First-principles data

compound  symmetry  case  functional  N(E) within ~0.4 eV of EF [states/eV per atom]
TiW₄Si₁₀  I4/mmm, No. 139  chromium-on-tungsten substitution (Cr_W) (site 1 of 2), doped with 25% chromium  HSE06 hybrid DFT  0.139